Calculated properties

Q: What does r2SCAN+rVV10 give for PbAlSbO6 [P312]?
A: The average volume per atom is 12.7 Å^3/atom.

Task: estimate the r²SCAN result for Al1 Ca1 Li2 N4 Na1 Si1 [Pc].
Answer: bulk modulus B 110 GPa